Calculated properties

We ran PBEsol on the (10-11) surface of rhombohedral Bi [R-3m] (18.6 Å film) and found that its workfunction is 4.27 eV. Experiment gives Bi (rhombohedral, R-3m) a work function of 4.34 eV.

When In at a substitutional site in Ge [#164] (1-in-36 doping, with -2% equibiaxial strain parallel to (0001)) is calculated with rev-vdW-DF2 (remark: doubtful: it includes the strain energy of another functional's geometry), the substitutional energy is 0.74 eV.

When Pb replacing Sc in AlScN2 [#166] (+2% biaxial strain in the (0001) plane (cubic {111}), 1 in 8 substituted) is calculated with PET-MAD-S 1.6 (machine-learned potential), the substitutional energy is 7.64 eV.

When the (11-20) facet of wurtzite AlN (t_film = 9.4 Å) is calculated with PBE, the E_vac − E_CBM is 2.87 eV. When AlN (P63mc) is measured, the electron affinity is 1.9 eV.